DFT results

r2SCAN+rVV10 predicts that rock salt strontium polonide has a magnetic moment per atom of 0.00 Bohr magnetons per atom.

r2SCAN meta-GGA gives V$_{11}$Ge$_{8}$ (Pnma) (remark: the magnetic order is undecided) a magnetic moment per atom of 0.00 Bohr magnetons per atom.

GGA-PBEsol predicts that Ti$_{6}$GaC (R$\bar{3}$) has a magnetic moment per atom of 0.00 Bohr magnetons per atom.

r2SCAN meta-GGA gives BaAgHg (P$\bar{6}$m2) a magnetic moment per atom of 0.00 Bohr magnetons per atom.

r2SCAN+rVV10 gives SrTi(PO$_{4}$)$_{2}$ (C2/c) a magnetic moment per atom of 0.00 Bohr magnetons per atom.

r2SCAN meta-GGA predicts that GdIrIn (P$\bar{6}$2m) has a magnetic moment per atom of 0.00 Bohr magnetons per atom.

r2SCAN+rVV10 gives Ba$_{2}$GeTe$_{4}$ (P2$_{1}$/m) a magnetic moment per atom of 0.00 Bohr magnetons per atom.

HSEsol predicts that Ba$_{15}$MnSn$_{8}$Te$_{24}$ (P1) (remark: the magnetic order is undecided) has a magnetic moment per atom of 0.10 Bohr magnetons per atom.

r2SCAN+rVV10 predicts that Sr$_{8}$Cu$_{3}$In$_{4}$N$_{5}$ (Immm) has a magnetic moment per atom of 0.00 Bohr magnetons per atom.

r2SCAN+rVV10 gives MgGa5 (P6/mmm) a magnetic moment per atom of 0.00 Bohr magnetons per atom.

r2SCAN meta-GGA predicts that Mg6Al7 (R-3m) has a magnetic moment per atom of 0.00 Bohr magnetons per atom.

r2SCAN meta-GGA gives RhGa$_{3}$ (P4$_{2}$/mnm) a magnetic moment per atom of 0.00 Bohr magnetons per atom.

r2SCAN meta-GGA predicts that Sc$_{4}$Ir$_{7}$Ge$_{6}$ (Im$\bar{3}$m) has a magnetic moment per atom of 0.00 Bohr magnetons per atom.

r2SCAN meta-GGA predicts that Li$_{2}$TeO$_{4}$ (lithium tellurate) (P4$_{1}$22) has a magnetic moment per atom of 0.00 Bohr magnetons per atom.

r2SCAN+U predicts that pyrolusite (manganese(IV) oxide) has a magnetic moment per atom of 0.00 Bohr magnetons per atom.

HSE06+D3 gives CdAsP (Pna2$_{1}$) a magnetic moment per atom of 0.00 Bohr magnetons per atom.

r2SCANh gives Sr2MgTeO6 (C2/m) a magnetic moment per atom of 0.00 Bohr magnetons per atom.

r2SCAN+U gives Mg$_{2}$Ru$_{3}$O$_{8}$ (C2/m) a magnetic moment per atom of 0.00 Bohr magnetons per atom.

r2SCAN meta-GGA gives Tl$_{2}$HfO$_{3}$ (P2$_{1}$/m) a magnetic moment per atom of 0.00 Bohr magnetons per atom.

r2SCAN+rVV10 gives ordered Ba$_{2}$Ge$_{0.5}$Si$_{0.5}$S$_{4}$ (Pmc2$_{1}$) a magnetic moment per atom of 0.00 Bohr magnetons per atom.

r2SCAN meta-GGA predicts that Eu$_{4}$H$_{9}$ (I4/mmm) has a magnetic moment per atom of 2.08 Bohr magnetons per atom.

r2SCAN+rVV10 gives α-strontium metatantalate a magnetic moment per atom of 0.00 Bohr magnetons per atom.

r2SCAN meta-GGA gives langasite-type calcium tantalum gallium silicate a magnetic moment per atom of 0.00 Bohr magnetons per atom.

r2SCAN meta-GGA gives NiPtGe$_{2}$ (P2$_{1}$/m) a magnetic moment per atom of 0.00 Bohr magnetons per atom.

HSE06+D3 predicts that NaInO$_{2}$ (sodium indate) (R$\bar{3}$m) has a magnetic moment per atom of 0.00 Bohr magnetons per atom.

HSE06 hybrid DFT predicts that ordered Ga$_{0.75}$Al$_{0.25}$P (P$\bar{4}$3m) has a magnetic moment per atom of 0.00 Bohr magnetons per atom.

r2SCAN+rVV10 gives Mn$_{2}$HfS$_{6}$ (P$\bar{3}$m1) (remark: the magnetic order is undecided) a magnetic moment per atom of 0.67 Bohr magnetons per atom.

r2SCAN meta-GGA gives Sc$_{3}$Te$_{2}$Se (C2/m) a magnetic moment per atom of 0.00 Bohr magnetons per atom.

r2SCAN meta-GGA gives Sc$_{16}$CrGe$_{15}$O$_{56}$ (R$\bar{3}$m) (remark: the magnetic order is undecided) a magnetic moment per atom of 0.02 Bohr magnetons per atom.

r2SCAN+rVV10 gives Sc$_{2}$In$_{4}$O$_{9}$ (P$\bar{3}$c1) a magnetic moment per atom of 0.00 Bohr magnetons per atom.

r2SCAN meta-GGA gives Co$_{3}$Te$_{8}$ (R$\bar{3}$) (remark: the magnetic order is undecided) a magnetic moment per atom of 0.09 Bohr magnetons per atom.

HSE06 hybrid DFT predicts that Na$_{2}$GeO$_{3}$ (sodium metagermanate) (Cmc2$_{1}$) has a magnetic moment per atom of 0.00 Bohr magnetons per atom.